{"compound": "Sc₃RhCo₂", "space_group": "I4/mmm", "system": "I4/mmm order with 67% unlike pairs", "method": "PET-OMat-S (machine-learned potential)", "bulk modulus B0 [GPa]": 123}
{"compound": "Pd₄NiAuSn₂", "space_group": "Pmmm", "system": "on the lattice of Pd4NiCuSn2", "method": "HISS", "D(E) averaged from about 0.2 eV below to about 0.2 eV above EF [states/eV per atom]": 0.256}
{"compound": "Na₂MgSnSSe₃", "space_group": "Cm", "method": "PBEsol", "electron effective mass [m_e]": 0.24}
{"compound": "yttrium orthoferrite", "space_group": "R3̄c", "method": "PBEsol+DMFT", "computed energy gap [eV]": 2.9, "measured": "YFeO3 (Pnma): band gap 2.6 eV (n-type)"}
{"compound": "α-tin monosulfide", "space_group": "Pnma", "system": "-0.8% biaxial strain in the (001) plane", "method": "PBEsol", "remark": "doubtful: it relaxed to a cell whose proportions differ from the given one's by over 8%", "electron effective mass [m_e]": 0.16, "measured": "unstrained SnS (Pnma): electron mass 0.45 m_e (density-of-states, approximate)"}
{"compound": "In₂GeS₅", "space_group": "P1", "method": "PET-MAD-S 1.6 (machine-learned potential)", "modulus of rigidity (Hill average) [GPa]": 12.62, "Young's modulus E in the Hill approximation [GPa]": 31.20, "Hill-averaged Poisson ratio": 0.235, "longitudinal wave speed cL in a polycrystal [km s⁻¹]": 3.277, "speed of sound (shear waves, polycrystal) [km s⁻¹]": 1.927, "elastic Debye temperature θD [K]": 208.8}
{"compound": "Sr₂TeSeS₂", "space_group": "Pm", "method": "rev-vdW-DF2", "ΔEf [eV/atom]": -1.4}
{"compound": "CdAl2SnO6", "space_group": "P-3m1", "system": "-1% biaxial strain in the (0001) plane", "method": "rev-vdW-DF2", "cell volume per atom [Å3/atom]": 12}
{"compound": "Ge6O", "space_group": "P-31m", "method": "GFN1-xTB (tight binding)", "remark": "doubtful; without LO-TO splitting", "highest phonon wavenumber at q = 0 (without LO–TO splitting) [1/cm]": 176}
{"compound": "Hf2TaS2Se4", "space_group": "P3m1", "system": "-0.8% uniaxial strain along [0001]", "method": "rev-vdW-DF2", "cell volume per atom [Å3/atom]": 23}
{"compound": "Hf₂MoCd", "space_group": "P4/mmm", "method": "PBEsol", "D(E) averaged from about 0.2 eV below to about 0.2 eV above EF [states/eV per atom]": 0.740, "average Fermi velocity [10⁵ m/s]": 3.848, "modulus of rigidity (Hill average) [GPa]": 51.05, "Young's modulus E in the Hill approximation [GPa]": 135.1, "c11 [GPa]": 218.4, "c12 [GPa]": 105.0}
{"compound": "FePd₄Au", "space_group": "Pmmm", "system": "spins up-up-down-down", "method": "r²SCAN", "net magnetic moment μ [μ_B/atom]": 0.0}
{"compound": "Ag2GeSiTe4", "space_group": "Fmm2", "method": "HSE06", "distance from tellurium to the furthest atom in its first coordination sphere [Å]": 2.923}
{"compound": "Ta2Co3Ir", "space_group": "R-3m", "method": "r²SCAN", "density [g/cm3]": 14.76, "average nearest-neighbour interatomic distance [Å]": 2.526, "lattice parameter along the a axis [Å]": 4.714, "c [Å]": 12.82, "mean distance d_avg of the 16 nearest atoms from the Ta site [Å]": 2.903}
{"compound": "Ca5Ga4Sn", "space_group": "P4/mmm", "method": "PBEsol", "cell volume per atom [Å3/atom]": 24}
{"compound": "Zr3GeP", "space_group": "Cmcm", "method": "LDA", "cell volume per atom [Å3/atom]": 19}
{"compound": "Rb₂MnBr₄", "space_group": "Fmmm", "system": "+1% uniaxial strain along [001]", "method": "r²SCAN", "remark": "doubtful", "electron effective mass [m_e]": 4.38}
{"compound": "Sn₃Hf₃C₄Ge₂", "space_group": "P3m1", "system": "at 1 GPa", "method": "PBEsol", "D(E) averaged from about 0.4 eV below to about 0.4 eV above EF [states/eV per atom]": 0.324}
{"compound": "Na2UO4", "space_group": "Pbam", "system": "+3% shear strain between [100] and [010]", "method": "DD-RSH-CAM", "computed smallest direct gap [eV]": 6.049}
{"compound": "D019 WCo3", "space_group": "P63/mmc", "system": "+1.2% biaxial strain in the (0001) plane", "method": "PBEsol", "D(E) averaged from about 0.2 eV below to about 0.2 eV above EF [states/eV per atom]": 0.756, "spin polarisation in the vicinity of the Fermi level [%]": -6.06, "maximum local spin moment [μB]": 0.321, "E_strain [meV atom⁻¹]": 6.191, "mean biaxial stress (tension positive) [GPa]": 7.213}
{"compound": "dihafnium nitride", "space_group": "I4₁/amd", "method": "PET-OMat-S (machine-learned potential)", "cell volume per atom [Å3/atom]": 16}
{"compound": "K₄Na₂AsBi", "space_group": "P6̄m2", "method": "sX-LDA", "computed energy gap [eV]": 0.2}
{"compound": "Ti3Nb3Ge4", "space_group": "Amm2", "system": "+1% biaxial strain in the (001) plane", "method": "r²SCAN", "D(E) averaged from about 0.2 eV below to about 0.2 eV above EF [states/eV per atom]": 0.362, "E_strain [meV atom⁻¹]": 2.643, "mean biaxial stress (tension positive) [GPa]": 2.798}
{"compound": "ScGeBiTe₄", "system": "two-dimensional crystal, +0.5% biaxial strain in its plane", "method": "HSEsol", "computed energy gap [eV]": 1.2}